First-principles data

When the reaction C3H4F3S* + H* → CF3C2H4SH at a full inhibitor layer of CF3C2H4SH (bound by CF3C2H4SH + OH* → C3H4SF3* + H2O; 2.7 per nm²) on a-Al2O3 with a surface OH coverage of 7.2 per nm² (supercell area of 1.11 nm²) is calculated with transition-state theory on ωB97M-V//r2SCAN+rVV10 (remark: r2SCAN+rVV10 missed its lab check on layers' densities and losses; one patch of a glass that a learned potential made; the slab has a lower form), the Arrhenius E_a of the forward reaction at 250 °C is 0.25 eV, the log10 k_fwd (k_fwd in s⁻¹) at 250 °C is 10.5, the base-10 logarithm of the reverse rate coefficient in s⁻¹ at 250 °C is 12.1, the Arrhenius activation energy for desorption of the gaseous product at 250 °C is 0.82 eV and the log10 k_des (k_des in s⁻¹) for the gaseous product at 250 °C is 10.6.